Simulation summary

ωB97M-V//ωB97X-D3(BJ) run on initial complex of NbI5 with Al(C2H5)3 on the gas-phase ligand-exchange pathway to Nb(C2H5)I4 + Al(C2H5)2I, singlet (remark: not checked against measurements) finished: H_rel (298 K, separated reactants as zero) = -39.5 kJ mol⁻¹
hybrid DFT (HSE06) run on monoclinic hafnium dioxide, pair made of Ca on the Hf site and Nb on the Hf site, in its lowest form at each charge (remark: the pair may not be bound; not checked against measurements) finished: trap level Et − Ev (−2/−3) = 5.05 eV, rate of change with pressure of ET − EV for the (-2/-3) level = 30 meV/GPa, pressure derivative of the (-2/-3) level depth below the conduction-band minimum = -29 meV/GPa
B3LYP-D4/C-PCM run on the second intermediate in the aqueous cleavage of the Si-O bond of Si(OH)3-OH by H3PO4, 1 further explicit water, etchant at 1 mol/L, associative path; at this point: adduct finished: Si(central)–O(leaving) bond length = 2.107 Å
DFT (r2SCAN) run on ferroelectric lithium metatantalate (space group R3c, rhombohedral), Nb on the Li site (remark: this charge state isn't settled) finished: shortest Nb–O bond length, q = +2 = 1.95 Å, off-centre displacement of the Nb atom at charge +2 = 0.31 Å, shortest Nb–O bond length, q = +1 = 2.08 Å, off-centre displacement of the Nb atom at charge +1 = 0.34 Å, shortest Nb–O bond length, q = 0 = 2.18 Å, off-centre displacement of the Nb atom at charge 0 = 0.37 Å
optB88-vdW on rev-vdW-DF2 geometries run on clean silver (111) surface, ordered monolayer of the phosphonic acid C11H23O3P (R-PO(OH)2 → RPO3H* + ½ H2, R = undec-10-enyl), 3.47 molecules per nm², 1 per cell (remark: not checked against measurements; noisy by about 0.05 eV) finished: work function Φ of the uncoated substrate = 4.82 eV
LAK on r2SCAN geometries run on zinc-doped AlAs (F-43m) with a dopant concentration of 6.8×10²⁰ atoms/cm³ (3.12% of the aluminum replaced), periodic array of neutral dopants, at the undoped r2SCAN lattice, no spin-orbit coupling (remark: not checked against measurements) finished: zone-folding-corrected Fermi velocity ratio vF(doped)/vF(undoped band) = 0.99, spectral weight retained by the unfolded band at EF = 81 %, Zn band character at EF = 4.9 %, host band weight on the substitution site before doping (at the Fermi surface) = 0.6 %
optB86b-vdW run on AbbA–CaaC–AccA–CaaC-stacked 4L GaS, sites lettered from the bottom, anions in capitals (remark: not checked against measurements) finished: vdW gap d_vdW between layers 1 and 2 from the bottom (atomic plane to atomic plane) = 3.123 Å, vdW gap d_vdW between layers 2 and 3 from the bottom (atomic plane to atomic plane) = 3.152 Å, vdW gap d_vdW between layers 3 and 4 from the bottom (atomic plane to atomic plane) = 3.159 Å
G0W0@ωB97X-D3(BJ)//ωB97X-D3(BJ) run on gaseous TiF4(C2H4), name: (ethylene)tetrafluorotitanium (remark: not checked against measurements) finished: EB of occupied level 1 (numbered from the HOMO, degenerate levels grouped) = 11.4 eV, EB of occupied level 2 (numbered from the HOMO, degenerate levels grouped) = 13.8 eV, EB of occupied level 3 (numbered from the HOMO, degenerate levels grouped) = 15.0 eV, EB of occupied level 4 (numbered from the HOMO, degenerate levels grouped) = 15.5 eV, EB of occupied level 5 (numbered from the HOMO, degenerate levels grouped) = 15.6 eV, EB of occupied level 6 (numbered from the HOMO, degenerate levels grouped) = 15.8 eV